{"formula": "InGa2N3", "sg": "#8", "case": "-1.5% (001) biaxial strain", "xc": "GGA-PBEsol", "atomic volume [Å^3/atom]": 12.4}
{"formula": "Ag9Au5", "sg": "#156", "xc": "PET-OMAD-S (machine-learned potential)", "heat of formation [eV/atom]": -0.01}